A neutral Ag monovacancy (V(Ag)) (site 3 of 3) in BiAg5Sc6 in #71 (24-site supercell, all Δμ = 0 relative to the elemental phases) was studied in r²SCAN, where its E_f equals 1.3 eV. A neutral Na monovacancy (V(Na)) in CeNaSe2 in #166 (28-site supercell, all Δμ = 0 relative to the elemental phases) was studied in PET-OMat-S+D3(BJ) (machine-learned potential), where its E_f equals 1.7 eV. Within rVV10, Ga2Te4Se in #12 (remark: doubtful: the cell and its end members may not have kept one structure) is found to have a mixing energy relative to Ga2Se5 and Ga2Te5 in the C2/m structure of 46.13 meV atom⁻¹. AgRhMg3 in #63 was studied in r²SCAN, where its cell parameter a equals 4.585 Å, its b-axis lattice constant equals 16.33 Å and its cell parameter along the c axis equals 4.590 Å. Within r2SCAN+rVV10, Sn2SrTe3 (110) in #26 (slab thickness = 12.1 Å) (remark: doubtful: it includes the strain energy of another functional's geometry) is found to have a γ_surf of 0.4 J/m2. A sheet of Sn2GeS2Se4 in C2/m (1 layer) was studied in r2SCAN+D3(BJ), where its electron affinity (EA) equals 5.5 eV. Within LDA, the (010) surface of Rb2P2MnS6 in P21/c (12.2 Å film) is found to have an electron affinity (EA) of 2.9 eV. A neutral Cu monovacancy (V(Cu)) in Al3Cu2Ba in #63 (supercell of 24 atoms) was studied in HSEsol, where its mean density of states in a window of roughly ±0.4 eV centred on EF equals 0.265 states/eV per atom.